Calculated properties

We ran r²SCAN on HgGeSb2 (R-3m) and found that its volume is 25.4 A^3/atom.

We ran MACE-MPA-0 (machine-learned potential) on Mo2VNb (Fm-3m) and found that its bulk modulus B0 is 249 GPa.